Q: What does HSE06 give for an Ag<sub>Zn</sub><sup>0</sup> center in LaAg<sub>2</sub>Zn (space group #166) (relative to the pure elements, supercell of 32 atoms) (remark: doubtful: it includes the strain energy of another functional's geometry)?
A: The formation energy is 0.22 eV.

Q: What does PBEsol give for CdHgZn2Te3Se (space group Pm)?
A: The volumetric mass density is 6.350 g/cc, the mean NN distance is 2.595 angstrom, the a-axis lattice constant is 7.187 angstrom, the lattice parameter b is 4.368 angstrom, the lattice parameter c is 7.544 angstrom and the lattice angle β of the conventional cell is 90.01 °.

Q: What does HSE12s give for Zn substituting for Pt (site 2 of 4) in Zr2NbPt9 (space group P4/mmm) (1 in 18) (remark: doubtful: the average over energy may be far from the value at the Fermi level itself, and can even change the other way)?
A: The density of electronic states g(E) within roughly 0.4 eV on either side of the Fermi level is 0.611 states/eV per atom.

Q: What does AM05 give for Mn2CoAl (space group F-43m) (remark: doubtful: the moment doesn't fit the electron count, so bands are partly filled on this k-mesh)?
A: The largest atomic spin magnetic moment is 3.180 Bohr magnetons.

Q: What does PET-OMat-S (machine-learned potential) give for BaLa<sub>2</sub>Co (space group #166)?
A: The atomic volume is 37.6 Å^3/atom.

Q: What does TM give for Sr<sub>2</sub>TiMnSe<sub>6</sub> (space group #164)?
A: The magnetization M is 0.28 Bohr magnetons per atom.

Task: estimate the r2SCAN result for a Pb<sub>Ag</sub> center in ordered Ag<sub>2</sub>S<sub>0.5</sub>Se<sub>0.5</sub> (space group #99) (1/16 substitution) (remark: doubtful: the moment doesn't fit the electron count, so bands are partly filled on this k-mesh).
Answer: total magnetic moment per cell 0.778 Bohr magnetons and largest atomic spin magnetic moment 0.159 Bohr magnetons

Q: What does DSH give for a P<sub>i</sub><sup>0</sup> center in Al<sub>6</sub>BP<sub>7</sub> (space group #160) (simulation box of 42 atoms) (remark: doubtful)?
A: The total magnetic moment per cell is 0.500 Bohr magnetons and the largest atomic spin magnetic moment is 0.111 Bohr magnetons.